Simulation summary

Compound & Symmetry & System & Functional & Result & experimental value \\
\hline
Sr2PdO3 & Immm, #71 & - & G0W0@r2SCAN, before the exciton & calculated G0W0 band gap without excitonic effects 2.16 eV & - \\
CsFeNiSb2 & Pmma, #51 & - & r²SCAN & formation energy from the elements -0.22 eV atom⁻¹ & - \\
rhombohedral FeF3 & - & transition: Néel & r2SCAN+U fit to orders, Monte Carlo & T_N (fit to magnetic configurations) 376 K & Néel temperature 363 K (crystalline, canted antiferromagnet) \\
Nd3Pt3Sb4 & I-43d, #220 & - & r2SCAN+rVV10 & mass density 10.32 g/cc; energy relative to the most stable decomposition products 38 meV atom⁻¹; total density of states (TDOS) at E_F 0.67 per eV per atom & - \\
Cs2SbCl6 & P4/mmm, #123 & - & r²SCAN & formation energy from the elements -1.62 eV atom⁻¹ & - \\
NaBa2BiH2 & Pnma, #62 & - & r²SCAN & magnetic moment per atom 0.00 μ_B/atom & - \\
PbLa2Se4 & I-42d, #122 & - & HSE & calculated electronic band gap 2.40 eV & PbLa2Se4 (I-43d): band gap 1.26 eV (p-type) \\
(PHICl)(PHI2) & P1 & - & r2SCAN+D4 & formation energy from the elements -0.18 eV atom⁻¹ & - \\
ThAl3 & P63/mmc, #194 & - & r²SCAN & magnetic moment per atom 0.00 μ_B/atom & - \\
Rb2CuBeCl6 & P21/m & - & r2SCAN+rVV10 & calculated smallest valence-to-conduction band separation at the same k-point 1.22 eV & - \\
KScSn2S6 & C2/m, #12 & - & HSE & calculated electronic band gap 2.44 eV & - \\
YCoIrB2 & F222 & - & GGA-PBE & mean atomic volume 13.4 A^3/atom & - \\
PbSnF4 & P4/mmm, #123 & - & r²SCAN & mean atomic volume 16.9 A^3/atom & - \\
RuC3O3Br2 & C2/m, #12 & - & r2SCAN+rVV10 & mean atomic volume 18.9 A^3/atom & - \\
UHf2Mo2 & R-3m, #166 & - & GGA-PBE & formation energy from the elements 0.10 eV atom⁻¹ & - \\
BeCO3 & P3121 & - & r2SCAN0 & formation energy from the elements -2.06 eV atom⁻¹ & BeCO3 (phase not stated): formation enthalpy -245 kcal/mol (298.15 K) \\